First-principles data

delafossite silver aluminate [R3̄m]; r²SCAN; D_calc: 6.29 g/cm3; E_hull (compound itself excluded from the hull): -59 meV per atom; atomisation energy per atom: 5.22 eV per atom
lanthanum platinum bromide La₆PtBr₁₀ [P1̄]; r2SCAN+rVV10; D_calc: 5.41 g/cm3; E_hull (compound itself excluded from the hull): 19 meV per atom; atomisation energy per atom: 4.71 eV per atom
NaBi₂H₂I [P3̄m1]; LDA; D_calc: 6.03 g/cm3; density of states at the Fermi level: 0.02 per eV per atom
barium calcium antimonide BaCaSb [I4/mmm]; r2SCAN+rVV10; D_calc: 4.45 g/cm3; E_hull (compound itself excluded from the hull): -45 meV per atom; atomisation energy per atom: 3.57 eV per atom; density of states at the Fermi level: 0.21 per eV per atom
B₂SeS [P6₃mc]; r²SCAN; D_calc: 3.47 g/cm3; atomisation energy per atom: 4.78 eV per atom
K3Sn3BiAs2 [Cmc21]; r²SCAN; D_calc: 4.53 g/cm3; E_hull (compound itself excluded from the hull): 15 meV per atom; atomisation energy per atom: 2.70 eV per atom
Sr2MgCd2 [C2/m]; r²SCAN; D_calc: 4.20 g/cm3; E_hull (compound itself excluded from the hull): 177 meV per atom; atomisation energy per atom: 1.60 eV per atom; density of states at the Fermi level: 0.65 per eV per atom
BaPO₃ [P321]; r²SCAN; D_calc: 4.12 g/cm3; E_hull (compound itself excluded from the hull): 36 meV per atom; atomisation energy per atom: 5.72 eV per atom
magnesium palladium silicide Mg₂PdSi₂ [I4₁/amd]; PBEsol; D_calc: 4.17 g/cm3; density of states at the Fermi level: 0.21 per eV per atom
strontium chlorite [Ccce]; r2SCAN+rVV10; D_calc: 3.43 g/cm3; E_hull (compound itself excluded from the hull): 278 meV per atom; atomisation energy per atom: 3.30 eV per atom; vs experimental value: Sr(ClO2)2 (phase not stated): density 3.23 g/cm³ (298 K)
LiTlMg2Te3 [P3m1]; r2SCAN+rVV10; D_calc: 4.85 g/cm3; E_hull (compound itself excluded from the hull): 21 meV per atom; atomisation energy per atom: 3.05 eV per atom
La2ThIn [P4/mmm]; PBEsol; D_calc: 8.68 g/cm3; density of states at the Fermi level: 1.43 per eV per atom
KNa₂Li(SO₄)₂ [P3̄]; r²SCAN; D_calc: 2.81 g/cm3; E_hull (compound itself excluded from the hull): 17 meV per atom; atomisation energy per atom: 4.37 eV per atom
Na₂ZnGeS₄ [I4̄]; r2SCAN+rVV10; D_calc: 2.92 g/cm3; E_hull (compound itself excluded from the hull): 14 meV per atom; atomisation energy per atom: 3.52 eV per atom
lead gallium niobium oxide Pb₂GaNbO₆ [Cmc2₁], NM calculation; r²SCAN; D_calc: 8.77 g/cm3; atomisation energy per atom: 5.24 eV per atom
ruthenium osmium beryllium oxide RuOsBeO [P3m1]; r²SCAN; D_calc: 12.62 g/cm3; E_hull (compound itself excluded from the hull): 72 meV per atom; atomisation energy per atom: 6.69 eV per atom; density of states at the Fermi level: 0.35 per eV per atom
CaAlTeBr₃ [P3m1]; r2SCAN+D3; D_calc: 3.68 g/cm3; E_hull (compound itself excluded from the hull): 1 meV per atom
LuPd2 [I4/mmm]; r²SCAN; D_calc: 11.88 g/cm3; E_hull (compound itself excluded from the hull): 134 meV per atom; atomisation energy per atom: 5.00 eV per atom; density of states at the Fermi level: 0.53 per eV per atom
TlSbO₃ [P3̄1c]; optB86b-vdW; D_calc: 6.96 g/cm3; E_hull (compound itself excluded from the hull): -83 meV per atom
Li2NiMnO4 [C2/m]; r2SCAN+U; D_calc: 4.62 g/cm3; E_hull (compound itself excluded from the hull): 25 meV per atom
GaAl₂AsSe₃ [Pmm2]; r2SCAN+rVV10; D_calc: 4.27 g/cm3; E_hull (compound itself excluded from the hull): 39 meV per atom; atomisation energy per atom: 3.90 eV per atom
copper zirconium sulfide Cu₂ZrS₄ [P3̄m1]; r²SCAN; D_calc: 4.39 g/cm3; E_hull (compound itself excluded from the hull): 29 meV per atom; atomisation energy per atom: 4.52 eV per atom; density of states at the Fermi level: 0.33 per eV per atom
sodium zirconium sulfide NaZrS₂ [P6₃/mmc]; PBE; D_calc: 3.71 g/cm3; E_hull (compound itself excluded from the hull): 6 meV per atom; atomisation energy per atom: 4.87 eV per atom; density of states at the Fermi level: 0.45 per eV per atom
La-Cu compound La₂Cu [P6₃/mmc]; PBEsol; D_calc: 6.38 g/cm3; density of states at the Fermi level: 1.69 per eV per atom